Simulation summary

compound  theory  remark  result
vapor-phase ligand metathesis of SnHCl₃ with SiH₄ giving SnH₂Cl₂ and SiH₃Cl  r2SCAN-D4//ωB97X-D3(BJ)  not checked against measurements  298 K activation enthalpy for the singlet channel measured from the separated-reactant asymptote 127.4 kJ/mol
the gas-phase abstraction Ti(N(CH3)2)3Cp + CH3 → Ti(CH3NCH2)(N(CH3)2)2Cp + CH4  ωB97M-V//ωB97X-D3(BJ)  this method missed its lab check on activation energies  enthalpy of the doublet transition state relative to the separated reactants at 298 K 28.2 kJ/mol
vapor-phase conversion of ScBr₃ to Sc(CH₃C(O)O)Br₂ by protonolysis with CH₃C(O)OH (byproduct HBr)  CCSD(T)//ωB97X-D3(BJ)  the same calculation in ωB97M-V missed its lab check on activation energies; the saddle lies below the separated products; its basis overbinds saddles with such heavy atoms, so the barrier is probably too low  298 K activation enthalpy for the singlet channel measured from the separated-reactant asymptote -83.0 kJ/mol
the gas-phase protolysis TiBr4 + CH3CH2OH → Ti(CH3CH2O)Br3 + HBr  PBE0-D3(BJ)//ωB97X-D3(BJ)  the same calculation in ωB97M-V missed its lab check on activation energies  298 K activation enthalpy for the singlet channel measured from the separated-reactant asymptote 9.3 kJ/mol
vapor-phase ligand metathesis of InH₂F with SiH₄ giving InH₃ and SiH₃F  PBE0-D3(BJ)//ωB97X-D3(BJ)  not checked against measurements  298 K activation enthalpy for the singlet channel measured from the separated-reactant asymptote -1.2 kJ/mol
gas-phase silylation MoHCp(CO)3 + SiH4 → MoH(SiH3)(CO)3 + CpH  PBE0-D3(BJ)//ωB97X-D3(BJ)  not checked against measurements; the saddle lies below the separated products; a lower saddle may exist  298 K activation enthalpy for the singlet channel measured from the separated-reactant asymptote 196.3 kJ/mol
the gas-phase protolysis TaClF4 + HCl → TaCl2F3 + HF  PW6B95-D3(BJ)//ωB97X-D3(BJ)  the same calculation in ωB97M-V missed its lab check on activation energies; the saddle lies below the separated products  298 K activation enthalpy for the singlet channel measured from the separated-reactant asymptote 19.3 kJ/mol